InN (indium nitride), Ge substituting for In, charge +1, no free-carrier scattering, 1e20 defects/cm³, averaged over directions / PBEsol (partly with r2SCAN force constants) + T-matrix and Boltzmann transport (remark: the same calculation in r2SCAN missed its lab check on dopants that give free carriers; the defect's scattering is probably a little low; the host's gap nearly or wholly closes in this functional) / lattice thermal conductivity suppression (1 − κ_L/κ_L,0) at room temperature 40 % / 300 K thermal resistivity rise due to defects 6.0 m K/kW